Calculated properties

V4NiGeC2 (space group P-6m2)
functional: DFT-r2SCAN
average net Bader charge per V atom: 1.27 e
average net Bader charge per Ni atom: -0.78 e
average net Bader charge per Ge atom: -0.77 e
average net Bader charge per C atom: -1.76 e

Y5GaSe5 (yttrium gallium selenide) (space group C2/m)
functional: r2SCAN+rVV10
C46: -0.4 GPa

CaCuRhF6 (calcium copper rhodium fluoride) (space group P4_2nm)
functional: DFT-r2SCAN
E_above_hull: 128 meV atom⁻¹
cohesive energy Ec: 4.30 eV atom⁻¹
crystallographic density Dx: 4.41 g/cm^3

Ba3In2MoO9 (barium indium molybdenum oxide) (space group Immm)
functional: DFT-r2SCAN
hydrostatic pressure coefficient of the energy gap: -11.7 meV/GPa
calculated V(dE_g/dV): 1.63 eV
calculated volume deformation potential of the minimum direct band gap: 1.58 eV
inverse volume compressibility: 140 GPa

Sr4HgF10 (space group I4/m)
functional: DFT-r2SCAN
electron effective mass in the ab plane: 1.2 mₑ
conduction-band effective mass along c: 0.90 mₑ

IrAsS4 (space group C2/m)
functional: r2SCAN+rVV10 shifted to the HSE06 gap
589 nm index of refraction with vibration direction approximately normal to (100): 3.36
n (E ∥ b, λ = 589 nm): 4.49
principal refractive index at 589 nm (axis inclined 7° to c): 4.88

BaCoIrGe2 (barium cobalt iridium germanide) (space group I-4m2)
functional: DFT-r2SCAN
ρλ along the worst axis: 38.3 ×10⁻¹⁶ Ω m²

CsGaSnTe3 (cesium gallium tin telluride) (space group Cmcm)
functional: r2SCAN+rVV10
principal component of the electric field gradient at the cesium site: 3.31 ×10²¹ V/m²
asymmetry parameter η of the Cs EFG tensor: 0.17
Cs quadrupolar coupling constant CQ (absolute value): 0.274 MHz
highest nuclear quadrupole resonance frequency of cesium: 0.059 MHz
principal component of the electric field gradient at the gallium site: -5.28 ×10²¹ V/m²
asymmetry parameter η of the Ga EFG tensor: 0.40

Ag3In3SnS8 (space group R-3m)
functional: DFT-r2SCAN
average net Bader charge per Ag atom: 0.54 e
average net Bader charge per In atom: 1.42 e
average net Bader charge per Sn atom: 1.70 e
average net Bader charge per S atom: -0.94 e

Sr2Pt4GaSb3 (space group P-4m2)
functional: DFT-r2SCAN
Im ε_inter at ħω = 0.5 eV: 46
Im ε_inter at ħω = 0.75 eV: 34
Im ε_inter at ħω = 1 eV: 27
Im ε_inter at ħω = 1.25 eV: 17
Im ε_inter at ħω = 1.5 eV: 15
Im ε_inter at ħω = 2 eV: 11

Ba3Ga2TiO8 (barium gallium titanium oxide) (space group P-3m1)
functional: DFT-r2SCAN
average atomic basin volume of barium from Bader analysis: 22.8 Å^3
average atomic basin volume of gallium from Bader analysis: 8.7 Å^3
average atomic basin volume of titanium from Bader analysis: 6.9 Å^3
average atomic basin volume of oxygen from Bader analysis: 14.4 Å^3

La-Au-In compound LaAu2In2 (space group P4/nmm)
functional: DFT-r2SCAN
principal component of the electric field gradient at the lanthanum site: 4.51 ×10²¹ V/m²
asymmetry parameter η of the La EFG tensor: 0.00
La quadrupolar coupling constant CQ (absolute value): 22.5 MHz
highest nuclear quadrupole resonance frequency of lanthanum: 4.81 MHz